{"compound": "amorphous InGaZnO4 quenched at 3 K/ps", "system": "Ga atom (neighbours O at 1.82, 1.86, 1.87 and 1.90 Å; nearest metal Zn at 2.98 Å; 4.54 Å from the defect) at an O vacancy (charge +1; the missing O was bonded to 1 Ga and 2 Zn; nearest metals Ga at 1.8 Å, Zn at 2.1 Å, Zn at 2.1 Å, Zn at 3.2 Å and Zn at 3.5 Å)", "method": "r²SCAN", "remark": "a learned potential made the glass; this form is never the stable one in HSE06", "net s spin on the atom (in its PAW sphere) [electrons]": 0.004, "net p spin on the atom (in its PAW sphere) [electrons]": 0.003, "net d spin on the atom (in its PAW sphere) [electrons]": 0.001}